the gas-phase reaction HfCp(NEt2)3 → HfCp(NEt2)2 + NEt2 was studied in r2SCAN-D4//PBE0-D3(BJ) (remark: not checked against measurements), where its bond strength as the dissociation enthalpy at T = 298 K equals 341.3 kJ mol⁻¹.